According to PBEsol+SOC, the (110) surface plane of PuSb₂ (space group Cmce) (t_film = 4.3 Å) has a work function of 4.11 eV. At the PBEsol+SOC level, a 2D sheet of O3-CoO₂ (1 ML) shows a work function of 7.64 eV. At the GGA-PBEsol level, the (311) surface plane of Mn₃Ge (space group Pm-3m) (t_film = 4.3 Å) (remark: doubtful) shows a work function of 4.32 eV. According to HSEsol, the (100) surface of Y5PtS4 (space group I4/mmm) (7.8 Å film) has a work function of 3.03 eV. According to HSEsol, the (110) surface of Y2PtAg (space group P4/mmm) (5.0 Å film) has a work function of 3.06 eV. At the GGA-PBEsol level, the (11-20) surface plane of Zr₂TiVC₄ (space group R3m) (t_film = 7.9 Å) shows a work function of 3.66 eV. At the r2SCAN meta-GGA level, the (010) surface plane of BaPd₂Al₅ (space group Immm) (t_film = 7.3 Å) shows a work function of 3.54 eV. At the optPBE-vdW level, the (10-11) surface plane of Ca₄Ag₂Ga (space group R-3m) (t_film = 8.8 Å) shows a work function of 2.93 eV. According to TASK, sulfur-site bismuth (3-fold site) in a sheet of Sc₂S₃ (site fraction 1/21) (remark: doubtful) has a work function of 5.31 eV. According to PBEsol+SOC, the (11-20) surface of Co4PdNi (space group P-6m2) (3.8 Å film) has a work function of 4.65 eV. At the BLYP level, the (010) surface plane of HfPdSb (space group Pnma) (t_film = 8.7 Å) shows a work function of 3.58 eV. At the HSE12s level, the (11-20) surface plane of Ni₂SnSb (space group P-6m2) (t_film = 7.8 Å) shows a work function of 4.77 eV. According to GGA-PBEsol, the (001) surface plane of FeCo₆Ni₅ (space group Immm) (t_film = 15.5 Å) has a work function of 4.77 eV. At the GGA-PBEsol level, the (110) surface plane of WIr₂Al (space group P4/mmm) (t_film = 10.0 Å) shows a work function of 4.87 eV. According to GGA-PBEsol, germanium-site boron (site 3 of 4) in a sheet of ordered GeS₀.₂₅Se₀.₇₅ (site fraction 1/16) has a work function of 3.70 eV. According to HSE06 hybrid DFT, the (001) surface plane of Co₂PdNi₆ (space group C2/m) (t_film = 14.2 Å) has a work function of 4.11 eV. At the MGGAC level, oxygen-site arsenic in a sheet of GeO (25% As-doped) (remark: doubtful) shows a work function of 4.32 eV. According to r2SCAN meta-GGA, a film, in (001) orientation, of YRuSn₂ (thickness ≈ 11 Å, indices referred to the ordered cell, Pb substituted for the outermost Sn) has a work function of 3.90 eV. At the HISS+SOC level, the (11-20) surface plane of YAuSi (space group P6₃mc) (t_film = 10.6 Å) shows a work function of 4.04 eV. At the r2SCAN meta-GGA level, the (001) surface plane of Fe₂Pt (space group I4₁/amd) (t_film = 5.6 Å) shows a work function of 4.50 eV. According to HSE06 hybrid DFT, the (10-11) surface plane of Au₄Zn (space group R-3m) (t_film = 10.0 Å) has a work function of 4.74 eV. At the MS-PBEl level, the (110) surface of Zr2TiCu (space group P4/mmm) (8.7 Å film) shows a work function of 3.78 eV. At the r2SCAN meta-GGA level, the (100) surface of La4CoTe2 (space group I4/mmm) (4.8 Å film) shows a work function of 2.80 eV. At the HSE06 hybrid DFT level, the (100) surface plane of Mn₂Zr₂CGe₂ (space group I4/mmm) (t_film = 5.7 Å) shows a work function of 3.86 eV. According to r2SCAN meta-GGA, the (110) surface of V2Sn (space group I4/mmm) (9.1 Å film) has a work function of 4.51 eV. At the DFT-LDA level, the (100) surface plane of YNi₄Sn₆ (space group I-42m) (t_film = 10.1 Å) shows a work function of 4.52 eV. According to WC, a film, in (101) orientation, of TiHg (roughly 14 Å in thickness, outermost Hg sites occupied by Cd) (remark: doubtful) has a work function of 4.03 eV. According to GGA-PBEsol, the (001) surface plane of HfCrP (space group Pnma) (t_film = 7.5 Å) has a work function of 4.08 eV. According to r2SCAN meta-GGA, the (11-20) surface plane of ZnSn₂Bi (space group R3m) (t_film = 8.7 Å) has a work function of 4.14 eV. At the r²SCAN+D3(BJ) level, the (100) surface plane of Y₄SiAs₂Se (space group I-4m2) (t_film = 11.5 Å) shows a work function of 3.84 eV. According to GGA-PBEsol, the (001) surface of VCr2 (space group I4/mmm) (17.2 Å film) has a work function of 3.77 eV. According to rev-vdW-DF2, the (11-20) surface of Ti3MoC4 (space group R-3m) (6.1 Å film) has a work function of 3.95 eV.